Calculations on NbMo in Cmmm, orthorhombic (+3% biaxial strain in the (100) plane) with r2SCAN meta-GGA yield a volume of 17.3 Å³ per atom. With DFT (PBEsol), we obtain for ScRh6C2S2 in Pm, monoclinic a density of states within about 0.4 eV of the Fermi energy of 0.590 states/eV per atom. With r2SCAN meta-GGA, we obtain for CaY2Ta2O9 in I4/mmm (at 4 GPa) (remark: doubtful) a hole effective mass (harmonic mean over directions) of 1.798 m₀. Calculations on SnZn2Se2Te in P-3m1, trigonal with SevenNet-l3i5 (machine-learned potential) yield an elastic stiffness coefficient c44 of 22.38 GPa, a VRH Poisson's ratio of 0.344, a longitudinal wave velocity of the polycrystalline aggregate of 3.538 km/s, a transverse sound velocity vt of the polycrystalline aggregate of 1.724 km/s and a Debye temperature from elastic constants of 201.6 K. With GW (G0W0@PBEsol), we obtain for GeSi2 in Imma, orthorhombic (at 6 GPa) a calculated smallest valence-to-conduction band gap at the same k-point of 1.333 eV. With PET-OMat-S (machine-learned potential), we obtain for Mo3TlN in Pm-3m, cubic an E_f of 0.11 eV/atom. With PET-OMat-S (machine-learned potential), we obtain for D022 titanium trialuminide (-1.6% uniaxial strain along [110]) a volume of 15.6 Å³ per atom. Calculations on AlRe3 in Fm-3m, cubic with WC yield a calculated band gap Eg of 0.00 eV. With DFT (PBEsol), we obtain for FeCo2Mn in Pmmm, orthorhombic an E_f of 0.02 eV/atom. With r2SCAN meta-GGA, we obtain for a nanosheet of La2GeBr2 (+0.8% biaxial strain in its plane) an EA of 4.14 eV. Calculations on ordered Sn0.2Si0.3Ge0.5 in I-4m2, tetragonal (+1.2% biaxial strain in the (001) plane) with DFT (PBEsol) (remark: doubtful) yield an E_strained − E_unstrained of 2.379 meV per atom. Calculations on Ta4MnS8 in P63/mmc, hexagonal (+2.4% biaxial strain in the (0001) plane) with DFT (PBE) yield a maximum site-projected spin moment of 3.951 Bohr magnetons, an E_strained − E_unstrained of 15.36 meV per atom and a ⟨σ∥⟩ (tension positive) of 5.412 GPa. Measurements on unstrained Mn0.25TaS2 (alloy) find an ordered moment of 4.2 μB (for Mn, 4.2 K). Calculations on In2PSb in R3m (-2% biaxial strain in the (0001) plane) with PET-OMat-S (machine-learned potential) yield a volume of 30.5 Å³ per atom. Calculations on ordered SnSe1.25S0.75 in Cm, monoclinic (+2% biaxial strain in the (010) plane) with LAK (remark: doubtful) yield a hole effective mass (harmonic mean over directions) of 0.690 m₀. Calculations on Li2Pd3SO8 in R-3m, rhombohedral with DFT (PBE) yield a volume of 11.4 Å³ per atom. Calculations on ordered Zn0.5Cd0.5O in P4/mmm, tetragonal with DFT (PBE) yield a volume of 12.1 Å³ per atom.